Calculated properties

tetragonal ScGaGe2 (space group P4/mmm, #123) by r2SCAN (remark: metallic, and in good metals electrons carry most of the heat) => ratio of bulk to shear moduli (K/G) 2.78, compressional wave velocity 4.55 km s⁻¹, sound velocity vT (shear mode) 2.24 km s⁻¹, mean sound velocity vm 2.52 km s⁻¹, characteristic Debye temperature Θ 288 K, κL,min 0.74 W m-1 K-1
cubic MgIn5Se8 (space group F-43m, #216) by r2SCAN+rVV10 (remark: metallic, and in good metals electrons carry most of the heat) => ratio of bulk to shear moduli (K/G) 4.23, compressional wave velocity 3.72 km s⁻¹, sound velocity vT (shear mode) 1.58 km s⁻¹, mean sound velocity vm 1.78 km s⁻¹, characteristic Debye temperature Θ 178 K, κL,min 0.43 W m-1 K-1
tetragonal YAlGe2 (space group I4/mmm, #139) by r2SCAN (remark: metallic, and in good metals electrons carry most of the heat) => ratio of bulk to shear moduli (K/G) 1.48, compressional wave velocity 4.88 km s⁻¹, sound velocity vT (shear mode) 2.91 km s⁻¹, mean sound velocity vm 3.22 km s⁻¹, characteristic Debye temperature Θ 352 K, κL,min 0.80 W m-1 K-1
orthorhombic Mg5Zn (space group Pmma, #51) by r2SCAN (remark: metallic, and in good metals electrons carry most of the heat) => ratio of bulk to shear moduli (K/G) 2.09, compressional wave velocity 5.36 km s⁻¹, sound velocity vT (shear mode) 2.90 km s⁻¹, mean sound velocity vm 3.23 km s⁻¹, characteristic Debye temperature Θ 349 K, κL,min 0.82 W m-1 K-1
PrAlH6 (space group R-3m) by r2SCAN => ratio of bulk to shear moduli (K/G) 1.39, compressional wave velocity 6.10 km s⁻¹, sound velocity vT (shear mode) 3.69 km s⁻¹, mean sound velocity vm 4.08 km s⁻¹, characteristic Debye temperature Θ 575 K, κL,min 1.7 W m-1 K-1
Y3Ru2Ga4 (space group C2/m) by r2SCAN (remark: metallic, and in good metals electrons carry most of the heat) => ratio of bulk to shear moduli (K/G) 2.33, compressional wave velocity 4.63 km s⁻¹, sound velocity vT (shear mode) 2.42 km s⁻¹, mean sound velocity vm 2.70 km s⁻¹, characteristic Debye temperature Θ 296 K, κL,min 0.71 W m-1 K-1
NaAt (space group Fm-3m) by r2SCAN+rVV10 => ratio of bulk to shear moduli (K/G) 1.78, compressional wave velocity 2.35 km s⁻¹, sound velocity vT (shear mode) 1.33 km s⁻¹, mean sound velocity vm 1.48 km s⁻¹, characteristic Debye temperature Θ 134 K, κL,min 0.26 W m-1 K-1
LaTa4Ge2 (space group Cmmm) by r2SCAN (remark: metallic, and in good metals electrons carry most of the heat) => ratio of bulk to shear moduli (K/G) 2.08, compressional wave velocity 4.36 km s⁻¹, sound velocity vT (shear mode) 2.36 km s⁻¹, mean sound velocity vm 2.63 km s⁻¹, characteristic Debye temperature Θ 289 K, κL,min 0.69 W m-1 K-1
rhombohedral Sc4PdPt2Au (space group R-3m, #166) by r2SCAN (remark: metallic, and in good metals electrons carry most of the heat) => ratio of bulk to shear moduli (K/G) 3.15, compressional wave velocity 4.36 km s⁻¹, sound velocity vT (shear mode) 2.06 km s⁻¹, mean sound velocity vm 2.32 km s⁻¹, characteristic Debye temperature Θ 262 K, κL,min 0.68 W m-1 K-1
Y3Zn2Ga4 (space group C2/m) by r2SCAN (remark: metallic, and in good metals electrons carry most of the heat) => ratio of bulk to shear moduli (K/G) 1.38, compressional wave velocity 5.00 km s⁻¹, sound velocity vT (shear mode) 3.03 km s⁻¹, mean sound velocity vm 3.35 km s⁻¹, characteristic Debye temperature Θ 366 K, κL,min 0.83 W m-1 K-1
orthorhombic SrY2Te4 (space group Cmcm, #63) by r2SCAN+rVV10 => ratio of bulk to shear moduli (K/G) 2.08, compressional wave velocity 3.71 km s⁻¹, sound velocity vT (shear mode) 2.01 km s⁻¹, mean sound velocity vm 2.24 km s⁻¹, characteristic Debye temperature Θ 206 K, κL,min 0.41 W m-1 K-1
SrZn(SeO3)2 (space group P21/c) by r2SCAN => ratio of bulk to shear moduli (K/G) 1.72, compressional wave velocity 3.63 km s⁻¹, sound velocity vT (shear mode) 2.08 km s⁻¹, mean sound velocity vm 2.31 km s⁻¹, characteristic Debye temperature Θ 274 K, κL,min 0.69 W m-1 K-1
La3WN5 (space group I4/mcm) by r2SCAN => ratio of bulk to shear moduli (K/G) 1.92, compressional wave velocity 5.27 km s⁻¹, sound velocity vT (shear mode) 2.92 km s⁻¹, mean sound velocity vm 3.25 km s⁻¹, characteristic Debye temperature Θ 386 K, κL,min 0.98 W m-1 K-1
C18H14N2O4 (space group P-1) by r2SCAN+rVV10 => ratio of bulk to shear moduli (K/G) 2.14, compressional wave velocity 4.42 km s⁻¹, sound velocity vT (shear mode) 2.37 km s⁻¹, mean sound velocity vm 2.65 km s⁻¹, characteristic Debye temperature Θ 378 K, κL,min 1.2 W m-1 K-1
tetragonal Sc2MgTi (space group P4/mmm, #123) by r2SCAN (remark: metallic, and in good metals electrons carry most of the heat) => ratio of bulk to shear moduli (K/G) 1.55, compressional wave velocity 5.99 km s⁻¹, sound velocity vT (shear mode) 3.52 km s⁻¹, mean sound velocity vm 3.90 km s⁻¹, characteristic Debye temperature Θ 412 K, κL,min 0.91 W m-1 K-1
hexagonal Zr6PtSn2 (space group P-62m, #189) by r2SCAN (remark: metallic, and in good metals electrons carry most of the heat) => ratio of bulk to shear moduli (K/G) 2.13, compressional wave velocity 4.88 km s⁻¹, sound velocity vT (shear mode) 2.62 km s⁻¹, mean sound velocity vm 2.93 km s⁻¹, characteristic Debye temperature Θ 310 K, κL,min 0.71 W m-1 K-1
tetragonal Y3InO (space group P4/nmm, #129) by r2SCAN (remark: metallic, and in good metals electrons carry most of the heat) => ratio of bulk to shear moduli (K/G) 2.44, compressional wave velocity 4.53 km s⁻¹, sound velocity vT (shear mode) 2.33 km s⁻¹, mean sound velocity vm 2.61 km s⁻¹, characteristic Debye temperature Θ 272 K, κL,min 0.62 W m-1 K-1
hexagonal RbScO2 (space group P6_3/mmc, #194) by r2SCAN => ratio of bulk to shear moduli (K/G) 1.69, compressional wave velocity 6.42 km s⁻¹, sound velocity vT (shear mode) 3.70 km s⁻¹, mean sound velocity vm 4.10 km s⁻¹, characteristic Debye temperature Θ 500 K, κL,min 1.3 W m-1 K-1
monoclinic Ti4NbMn (space group C2/m, #12) by r2SCAN (remark: metallic, and in good metals electrons carry most of the heat) => ratio of bulk to shear moduli (K/G) 2.56, compressional wave velocity 6.10 km s⁻¹, sound velocity vT (shear mode) 3.09 km s⁻¹, mean sound velocity vm 3.47 km s⁻¹, characteristic Debye temperature Θ 410 K, κL,min 1.1 W m-1 K-1
Tl2CS3 (space group C2/c) by r2SCAN+rVV10 => ratio of bulk to shear moduli (K/G) 2.46, compressional wave velocity 2.28 km s⁻¹, sound velocity vT (shear mode) 1.17 km s⁻¹, mean sound velocity vm 1.31 km s⁻¹, characteristic Debye temperature Θ 136 K, κL,min 0.31 W m-1 K-1
rhombohedral Sc2MgAu4Ga (space group R-3m, #166) by r2SCAN (remark: metallic, and in good metals electrons carry most of the heat) => ratio of bulk to shear moduli (K/G) 6.07, compressional wave velocity 3.49 km s⁻¹, sound velocity vT (shear mode) 1.28 km s⁻¹, mean sound velocity vm 1.46 km s⁻¹, characteristic Debye temperature Θ 165 K, κL,min 0.49 W m-1 K-1
tetragonal Ta2Fe (space group I4/mmm, #139) by r2SCAN (remark: metallic, and in good metals electrons carry most of the heat) => ratio of bulk to shear moduli (K/G) 2.45, compressional wave velocity 4.67 km s⁻¹, sound velocity vT (shear mode) 2.40 km s⁻¹, mean sound velocity vm 2.69 km s⁻¹, characteristic Debye temperature Θ 320 K, κL,min 0.84 W m-1 K-1
triclinic trititanium pentaoxide (space group P1, #1) by r2SCAN+U => ratio of bulk to shear moduli (K/G) 2.74, compressional wave velocity 8.25 km s⁻¹, sound velocity vT (shear mode) 4.09 km s⁻¹, mean sound velocity vm 4.59 km s⁻¹, characteristic Debye temperature Θ 600 K, κL,min 1.8 W m-1 K-1
orthorhombic Ni2VS4 (space group Imma, #74) by r2SCAN (remark: metallic, and in good metals electrons carry most of the heat) => ratio of bulk to shear moduli (K/G) 1.89, compressional wave velocity 5.78 km s⁻¹, sound velocity vT (shear mode) 3.22 km s⁻¹, mean sound velocity vm 3.58 km s⁻¹, characteristic Debye temperature Θ 424 K, κL,min 1.1 W m-1 K-1